Simulation summary

Aluminum replacing tin in tetragonal cobalt distannide in I4/mcm (1 in 16) was studied in GGA-PBE, where its density of states within about 0.4 eV of the Fermi energy equals 0.541 states/eV per atom.
Pb2TiRuO6 in I4/m was studied in r²SCAN, where its density of states within about 0.4 eV of the Fermi energy equals 0.227 states/eV per atom, its spin polarization around the Fermi energy equals -96.92 % and its largest local magnetic moment (spin contribution) equals 1.109 Bohr magnetons.